Crystal, Space group, Case, Method, Remark, Result
orthorhombic Fe2TiO5, "Cmcm, no. 63", "(100) face, terminated by Fe2TiO5 over Fe2TiO5, from the bulk band edges", r²SCAN+U, -, ionization potential 6.37 eV
BaSnS3, Pnma, "interstitial H, in the growth that favours it most", r²SCAN+rVV10 with HSE06 band edges, further charges may be stable, formation energy (EF = Eg/2) 0.64 eV
monoclinic RbBaScSi3O9, "P21/c, no. 14", missing barium atom, DD-RSH-CAM, further charges may be stable, acceptor level (0/1-) above Ev 1.97 eV; acceptor level (0/1-) below Ec 6.75 eV; double acceptor level (1-/2-) above Ev 2.93 eV; double acceptor level (1-/2-) below Ec 5.78 eV
triclinic Bi2CuF12, "P-1, no. 2", -, r²SCAN+rVV10, -, energy per unit area required to peel a layer from the bulk 21.3 meV/Å²; exfoliation energy E_exf 34 meV atom⁻¹; monolayer IP 8.99 eV
monoclinic FeNi, "C2/m, no. 12", "(001) face, terminated by Fe over Ni", r2SCAN meta-GGA, -, E_vac − EF 4.18 eV
Te4O9, R-3, "Cl on O's site, site 18f at 0.03 0.18 0.9", r²SCAN+rVV10 with HSE06 band edges, -, "ZPL for capture of a valence-band hole (initial charge state -1) 2.43 eV; lattice relaxation energy for hole capture by the -1 charge state 0.87 eV; average phonon energy for hole capture in charge state -1 62 meV; lower bound to the Huang-Rhys S factor for hole capture at a centre in charge state -1 13.9; classical barrier for nonradiative hole capture in charge state -1 0.71 eV; free-to-bound emission peak (radiative hole capture, initial q = -1) 1.57 eV"
rhombohedral Li3In2, "R-3m, no. 166", "(01-12) face, terminated by Li over Li and In", r2SCAN meta-GGA, -, E_vac − EF 3.02 eV
tetragonal SnO, -, "chlorine hopping between interstitial positions, charge state +1", CCSD(T) embedded in RPA+, this method missed its lab check, hopping barrier within the (0 0 1) plane 1.23 eV